DFT results

Compound	System	Theory	Remark	Result
C54 TiSi2(001) under a thin melt-quenched Al2O3 layer	layer of 51 atoms per nm², mean of 2 samples, 157 Å² surface cell, with a the shortest axis and c the longest	LAK + Boltzmann transport	the same calculation in r2SCAN missed its lab check on pure metals; a learned potential made the layer; the bare face reconstructs in this cell	diffuse scattering fraction 1 - p (0 for specular scattering) 0.552; dρ/d(1/t) per surface in the thick-film limit, averaged over transport directions 9.03 μΩ cm nm; surface-scattering contribution to the resistivity–thickness product per surface, thick-film limit, current along [100] 9.10 μΩ cm nm; surface-scattering contribution to the resistivity–thickness product per surface, thick-film limit, current along [010] 8.97 μΩ cm nm
P-3m1 Pt2Al3(01-12) with 8.0 O atoms per nm², deposited at random and annealed	mean of 2 realizations, slab cross-section 151 Å²	PBEsol + Boltzmann transport	the same calculation in r2SCAN missed its lab check on pure metals	diffuse scattering fraction 1 - p (0 for specular scattering) 0.857; dρ/d(1/t) per surface in the thick-film limit, averaged over transport directions 24.48 μΩ cm nm; surface-scattering contribution to the resistivity–thickness product per surface, thick-film limit, current along [2-1-10] 19.41 μΩ cm nm; surface-scattering contribution to the resistivity–thickness product per surface, thick-film limit, current along [01-1-1] 29.56 μΩ cm nm
bcc Mo(100) with a single Ru adatom per supercell	slab supercell with a 159 Å² surface area per side	r2SCAN + Boltzmann transport	this method missed its lab check; the bare face reconstructs in this cell	diffuse scattering fraction 1 - p (0 for specular scattering) 0.749; thickness-normalized surface resistivity contribution, Δρ·t per surface, thick film 9.59 μΩ cm nm; cross section for diffuse scattering per defect 18.3 Å²; Δ(ρt) relative to the clean surface, per defect per nm² 2.34 μΩ cm nm
hcp Ru(10-10) with a flat, clean surface	cut with its top layer 1.56 Å above the next, primitive surface cell	PBEsol + Boltzmann transport	the same calculation in r2SCAN missed its lab check	diffuse scattering fraction 1 - p (0 for specular scattering) 0.298; dρ/d(1/t) per surface in the thick-film limit, averaged over transport directions 2.02 μΩ cm nm; surface-scattering contribution to the resistivity–thickness product per surface, thick-film limit, current along [1-210] 2.45 μΩ cm nm; surface-scattering contribution to the resistivity–thickness product per surface, thick-film limit, current along [0001] 1.59 μΩ cm nm; 1 - p, unrelaxed (0 for a specular surface) 0.272; slope of film resistivity versus inverse thickness per surface, thick-film limit, if surface scattering were fully diffuse 6.78 μΩ cm nm
thin TiN layer, melted and quenched, on top of an fcc-Rh(111) surface	layer with 44 atoms nm⁻², mean of 2 structures, cell cross-section 100 Å²	LAK + Boltzmann transport	the same calculation in r2SCAN missed its lab check; a learned potential made the layer; so thin a layer can crystallize, which makes the result depend on the cell	diffuse scattering fraction 1 - p (0 for specular scattering) 0.834; thickness-normalized surface resistivity contribution, Δρ·t per surface, thick film 4.31 μΩ cm nm
fcc Ir(100) with 7.6 C atoms per nm², deposited at random and annealed	mean of 2 samples, 118 Å² surface cell	PBEsol + Boltzmann transport	the same calculation in r2SCAN missed its lab check	diffuse scattering fraction 1 - p (0 for specular scattering) 0.683; thickness-normalized surface resistivity contribution, Δρ·t per surface, thick film 5.01 μΩ cm nm
CsCl-type OsAl(110) surface with a 0.5 ML homoepitaxial adlayer of randomly occupied lattice sites	mean of 2 realizations, slab cross-section 102 Å²	PBEsol + Boltzmann transport	the same calculation in r2SCAN missed its lab check on pure metals; the bare face reconstructs in this cell	diffuse scattering fraction 1 - p (0 for specular scattering) 0.777; dρ/d(1/t) per surface in the thick-film limit, averaged over transport directions 8.43 μΩ cm nm; surface-scattering contribution to the resistivity–thickness product per surface, thick-film limit, current along [001] 4.64 μΩ cm nm; surface-scattering contribution to the resistivity–thickness product per surface, thick-film limit, current along [1-10] 12.25 μΩ cm nm
CsCl-type NiAl(110) with one surface Al vacancy per cell	slab supercell with a 93 Å² surface area per side	PBEsol + Boltzmann transport	the same calculation in r2SCAN missed its lab check on pure metals	diffuse scattering fraction 1 - p (0 for specular scattering) 0.483; dρ/d(1/t) per surface in the thick-film limit, averaged over transport directions 6.65 μΩ cm nm; surface-scattering contribution to the resistivity–thickness product per surface, thick-film limit, current along [001] 5.30 μΩ cm nm; surface-scattering contribution to the resistivity–thickness product per surface, thick-film limit, current along [1-10] 8.00 μΩ cm nm; cross section for diffuse scattering per defect 27.0 Å²; Δ(ρt) relative to the clean surface, per defect per nm² 3.71 μΩ cm nm
CsCl-type ScAl(110) with one adsorbed F atom per cell	128 Å² surface cell	LAK + Boltzmann transport	the same calculation in r2SCAN missed its lab check on pure metals; the bare face reconstructs in this cell	diffuse scattering fraction 1 - p (0 for specular scattering) 0.186; dρ/d(1/t) per surface in the thick-film limit, averaged over transport directions 7.17 μΩ cm nm; surface-scattering contribution to the resistivity–thickness product per surface, thick-film limit, current along [001] 6.25 μΩ cm nm; surface-scattering contribution to the resistivity–thickness product per surface, thick-film limit, current along [1-10] 8.06 μΩ cm nm; cross section for diffuse scattering per defect 18.9 Å²; Δ(ρt) relative to the clean surface, per defect per nm² 7.28 μΩ cm nm
fcc Cu(111) roughened by 0.25 monolayer of its own atoms on random lattice sites	mean of 2 samples, 89 Å² surface cell	r2SCAN + Boltzmann transport	this method missed its lab check	diffuse scattering fraction 1 - p (0 for specular scattering) 0.531; thickness-normalized surface resistivity contribution, Δρ·t per surface, thick film 6.19 μΩ cm nm
Mo-terminated A15 Mo3Al(110) with a flat, clean surface	cut leaving the top layer 0.87 Å over a (Al) layer, smallest surface repeat unit	r2SCAN + Boltzmann transport	this method missed its lab check on pure metals	diffuse scattering fraction 1 - p (0 for specular scattering) 0.190; dρ/d(1/t) per surface in the thick-film limit, averaged over transport directions 4.39 μΩ cm nm; surface-scattering contribution to the resistivity–thickness product per surface, thick-film limit, current along [001] 3.41 μΩ cm nm; surface-scattering contribution to the resistivity–thickness product per surface, thick-film limit, current along [1-10] 5.38 μΩ cm nm; 1 - p, unrelaxed (0 for a specular surface) 0.183; slope of film resistivity versus inverse thickness per surface, thick-film limit, if surface scattering were fully diffuse 23.09 μΩ cm nm
CsCl-type RhAl(110) with one adsorbed H atom per cell	100 Å² surface cell	PBEsol + Boltzmann transport	the same calculation in r2SCAN missed its lab check on pure metals; a wider cell would probably scatter more	diffuse scattering fraction 1 - p (0 for specular scattering) 0.112; dρ/d(1/t) per surface in the thick-film limit, averaged over transport directions 3.10 μΩ cm nm; surface-scattering contribution to the resistivity–thickness product per surface, thick-film limit, current along [001] 2.29 μΩ cm nm; surface-scattering contribution to the resistivity–thickness product per surface, thick-film limit, current along [1-10] 3.87 μΩ cm nm; cross section for diffuse scattering per defect 1.0 Å²; Δ(ρt) relative to the clean surface, per defect per nm² 0.27 μΩ cm nm
CsCl-type RuAl(110) carrying a lone C adsorbate in every surface cell	slab supercell with a 101 Å² surface area per side	LAK + Boltzmann transport	the same calculation in r2SCAN missed its lab check on pure metals	diffuse scattering fraction 1 - p (0 for specular scattering) 0.553; dρ/d(1/t) per surface in the thick-film limit, averaged over transport directions 6.06 μΩ cm nm; surface-scattering contribution to the resistivity–thickness product per surface, thick-film limit, current along [001] 1.84 μΩ cm nm; surface-scattering contribution to the resistivity–thickness product per surface, thick-film limit, current along [1-10] 10.28 μΩ cm nm; cross section for diffuse scattering per defect 14.6 Å²; Δ(ρt) relative to the clean surface, per defect per nm² 1.60 μΩ cm nm
bcc W(110) with an ordered adlayer of one O atom per primitive surface cell	1×1 surface unit cell	LAK + Boltzmann transport	the same calculation in r2SCAN missed its lab check; the layer's order was imposed; the layer has no moiré or disorder to scatter from	diffuse scattering fraction 1 - p (0 for specular scattering) 0.059; dρ/d(1/t) per surface in the thick-film limit, averaged over transport directions 0.95 μΩ cm nm; surface-scattering contribution to the resistivity–thickness product per surface, thick-film limit, current along [001] 1.19 μΩ cm nm; surface-scattering contribution to the resistivity–thickness product per surface, thick-film limit, current along [1-10] 0.72 μΩ cm nm
C1 (fluorite) CoSi2(100) with Si termination and O coverage of 15.9 × 10¹⁴ atoms cm⁻² (randomly deposited, annealed)	mean of 2 realizations, slab cross-section 113 Å²	r2SCAN + Boltzmann transport	this method missed its lab check on pure metals; the bare face reconstructs in this cell	diffuse scattering fraction 1 - p (0 for specular scattering) 0.788; thickness-normalized surface resistivity contribution, Δρ·t per surface, thick film 12.90 μΩ cm nm
Al-terminated θ-CuAl2(001) roughened by 0.5 monolayer of its own atoms on random lattice sites	mean of 2 realizations, slab cross-section 144 Å²	LAK + Boltzmann transport	the same calculation in r2SCAN missed its lab check on pure metals	diffuse scattering fraction 1 - p (0 for specular scattering) 0.738; thickness-normalized surface resistivity contribution, Δρ·t per surface, thick film 14.92 μΩ cm nm
P21/m AuAl(010) with one adsorbed Cl atom per cell	160 Å² surface cell, cell with β = 92°	r2SCAN + Boltzmann transport	this method missed its lab check on pure metals; a wider cell would probably scatter more	diffuse scattering fraction 1 - p (0 for specular scattering) 0.288; dρ/d(1/t) per surface in the thick-film limit, averaged over transport directions 5.89 μΩ cm nm; surface-scattering contribution to the resistivity–thickness product per surface, thick-film limit, current along [100] 8.12 μΩ cm nm; added resistivity times thickness per surface of a thick film (current perpendicular to [100]) 3.66 μΩ cm nm; cross section for diffuse scattering per defect 8.8 Å²; Δ(ρt) relative to the clean surface, per defect per nm² 1.79 μΩ cm nm
clean, flat (11-20) facet of Fe2P-structured Pd2Si with Pd termination	cut leaving the top layer 0.44 Å over a (Pd) layer, smallest surface repeat unit	LAK + Boltzmann transport	the same calculation in r2SCAN missed its lab check on pure metals	diffuse scattering fraction 1 - p (0 for specular scattering) 0.198; dρ/d(1/t) per surface in the thick-film limit, averaged over transport directions 6.40 μΩ cm nm; surface-scattering contribution to the resistivity–thickness product per surface, thick-film limit, current along [0001] 4.37 μΩ cm nm; surface-scattering contribution to the resistivity–thickness product per surface, thick-film limit, current along [1-100] 8.41 μΩ cm nm; 1 - p, unrelaxed (0 for a specular surface) 0.232; slope of film resistivity versus inverse thickness per surface, thick-film limit, if surface scattering were fully diffuse 32.34 μΩ cm nm
Al/Cu-terminated Pmmn Cu3Al(010) with a flat, clean surface	primitive surface cell, with the a axis shorter than b	PBEsol + Boltzmann transport	the same calculation in r2SCAN missed its lab check on pure metals	diffuse scattering fraction 1 - p (0 for specular scattering) 0.165; dρ/d(1/t) per surface in the thick-film limit, averaged over transport directions 2.29 μΩ cm nm; surface-scattering contribution to the resistivity–thickness product per surface, thick-film limit, current along [100] 1.31 μΩ cm nm; surface-scattering contribution to the resistivity–thickness product per surface, thick-film limit, current along [001] 3.27 μΩ cm nm; 1 - p, unrelaxed (0 for a specular surface) 0.168; slope of film resistivity versus inverse thickness per surface, thick-film limit, if surface scattering were fully diffuse 13.85 μΩ cm nm
D513 Cu2Al3(11-20) under a thin melt-quenched TiN layer	layer with 44 atoms nm⁻², mean of 2 structures, cell cross-section 142 Å²	PBEsol + Boltzmann transport	the same calculation in r2SCAN missed its lab check on pure metals; a learned potential made the layer; so thin a layer can crystallize, which makes the result depend on the cell; a wider cell would probably scatter more	diffuse scattering fraction 1 - p (0 for specular scattering) 0.810; dρ/d(1/t) per surface in the thick-film limit, averaged over transport directions 21.81 μΩ cm nm; surface-scattering contribution to the resistivity–thickness product per surface, thick-film limit, current along [0001] 26.29 μΩ cm nm; surface-scattering contribution to the resistivity–thickness product per surface, thick-film limit, current along [1-100] 17.30 μΩ cm nm
C54 TiSi2(001) roughened by a compact island of about half a monolayer of its own atoms	157 Å² surface cell, with a the shortest axis and c the longest	LAK + Boltzmann transport	the same calculation in r2SCAN missed its lab check on pure metals; the bare face reconstructs in this cell	diffuse scattering fraction 1 - p (0 for specular scattering) 0.753; dρ/d(1/t) per surface in the thick-film limit, averaged over transport directions 12.32 μΩ cm nm; surface-scattering contribution to the resistivity–thickness product per surface, thick-film limit, current along [100] 13.33 μΩ cm nm; surface-scattering contribution to the resistivity–thickness product per surface, thick-film limit, current along [010] 11.29 μΩ cm nm
fcc rhodium (100) surface with 4.3 oxygen atoms per square nanometer, deposited at random sites and annealed	mean of 2 realizations, slab cross-section 116 Å²	r2SCAN + Boltzmann transport	this method missed its lab check; the samples are probably one ordered structure	diffuse scattering fraction 1 - p (0 for specular scattering) 0.971; thickness-normalized surface resistivity contribution, Δρ·t per surface, thick film 6.47 μΩ cm nm
CsCl-type IrAl(110) with one adsorbed Al atom per cell	101 Å² surface cell	LAK + Boltzmann transport	the same calculation in r2SCAN missed its lab check on pure metals; a wider cell would probably scatter more	diffuse scattering fraction 1 - p (0 for specular scattering) 0.318; dρ/d(1/t) per surface in the thick-film limit, averaged over transport directions 15.51 μΩ cm nm; surface-scattering contribution to the resistivity–thickness product per surface, thick-film limit, current along [001] 5.84 μΩ cm nm; surface-scattering contribution to the resistivity–thickness product per surface, thick-film limit, current along [1-10] 25.46 μΩ cm nm; cross section for diffuse scattering per defect 3.2 Å²; Δ(ρt) relative to the clean surface, per defect per nm² 1.58 μΩ cm nm
L12 Al3Zr(111) with 7.8 O atoms per nm², deposited at random and annealed	mean of 2 realizations, slab cross-section 116 Å²	r2SCAN + Boltzmann transport	this method missed its lab check on pure metals; a wider cell would probably scatter more	diffuse scattering fraction 1 - p (0 for specular scattering) 0.622; thickness-normalized surface resistivity contribution, Δρ·t per surface, thick film 10.92 μΩ cm nm
CsCl-type RuSi(110) carrying a lone N adsorbate in every surface cell	slab supercell with a 96 Å² surface area per side	PBEsol + Boltzmann transport	the same calculation in r2SCAN missed its lab check on pure metals; a wider cell would probably scatter more	diffuse scattering fraction 1 - p (0 for specular scattering) 0.455; dρ/d(1/t) per surface in the thick-film limit, averaged over transport directions 14.11 μΩ cm nm; surface-scattering contribution to the resistivity–thickness product per surface, thick-film limit, current along [001] 9.30 μΩ cm nm; surface-scattering contribution to the resistivity–thickness product per surface, thick-film limit, current along [1-10] 18.91 μΩ cm nm; cross section for diffuse scattering per defect 19.0 Å²; Δ(ρt) relative to the clean surface, per defect per nm² 5.88 μΩ cm nm
Si-terminated MnP-type NiSi(001) with one adsorbed N atom per cell	cut with its top layer 0.59 Å above the next (Ni) layer, 103 Å² surface cell	LAK + Boltzmann transport	the same calculation in r2SCAN missed its lab check on pure metals; the bare face reconstructs in this cell	diffuse scattering fraction 1 - p (0 for specular scattering) 0.710; dρ/d(1/t) per surface in the thick-film limit, averaged over transport directions 12.74 μΩ cm nm; surface-scattering contribution to the resistivity–thickness product per surface, thick-film limit, current along [010] 18.64 μΩ cm nm; surface-scattering contribution to the resistivity–thickness product per surface, thick-film limit, current along [100] 6.90 μΩ cm nm; cross section for diffuse scattering per defect 29.9 Å²; Δ(ρt) relative to the clean surface, per defect per nm² 5.36 μΩ cm nm
D022 Al3Hf(112) with one adsorbed F atom per cell	slab supercell with a 116 Å² surface area per side	LAK + Boltzmann transport	the same calculation in r2SCAN missed its lab check on pure metals	diffuse scattering fraction 1 - p (0 for specular scattering) 0.864; dρ/d(1/t) per surface in the thick-film limit, averaged over transport directions 22.83 μΩ cm nm; surface-scattering contribution to the resistivity–thickness product per surface, thick-film limit, current along [11-1] 27.26 μΩ cm nm; surface-scattering contribution to the resistivity–thickness product per surface, thick-film limit, current along [1-10] 18.41 μΩ cm nm; cross section for diffuse scattering per defect 17.0 Å²; Δ(ρt) relative to the clean surface, per defect per nm² 4.49 μΩ cm nm
F/Al(100) (fcc) with one F adatom per cell	slab supercell with a 128 Å² surface area per side	PBEsol + Boltzmann transport	the same calculation in r2SCAN missed its lab check	diffuse scattering fraction 1 - p (0 for specular scattering) 0.160; thickness-normalized surface resistivity contribution, Δρ·t per surface, thick film 1.69 μΩ cm nm; cross section for diffuse scattering per defect 11.4 Å²; Δ(ρt) relative to the clean surface, per defect per nm² 1.20 μΩ cm nm
clean, flat (010) facet of CrB-structured ZrSi with Zr termination	cut leaving the top layer 0.67 Å over a (Si) layer, smallest surface repeat unit	PBEsol + Boltzmann transport	the same calculation in r2SCAN missed its lab check on pure metals	diffuse scattering fraction 1 - p (0 for specular scattering) 0.064; dρ/d(1/t) per surface in the thick-film limit, averaged over transport directions 2.28 μΩ cm nm; surface-scattering contribution to the resistivity–thickness product per surface, thick-film limit, current along [001] 3.07 μΩ cm nm; surface-scattering contribution to the resistivity–thickness product per surface, thick-film limit, current along [100] 1.50 μΩ cm nm; 1 - p, unrelaxed (0 for a specular surface) 0.073; slope of film resistivity versus inverse thickness per surface, thick-film limit, if surface scattering were fully diffuse 35.64 μΩ cm nm
C49 HfSi2(001) with a flat, clean surface	1×1 surface unit cell	r2SCAN + Boltzmann transport	this method missed its lab check on pure metals	diffuse scattering fraction 1 - p (0 for specular scattering) 0.298; dρ/d(1/t) per surface in the thick-film limit, averaged over transport directions 19.86 μΩ cm nm; surface-scattering contribution to the resistivity–thickness product per surface, thick-film limit, current along [100] 22.38 μΩ cm nm; surface-scattering contribution to the resistivity–thickness product per surface, thick-film limit, current along [010] 17.34 μΩ cm nm; 1 - p, unrelaxed (0 for a specular surface) 0.285; slope of film resistivity versus inverse thickness per surface, thick-film limit, if surface scattering were fully diffuse 66.67 μΩ cm nm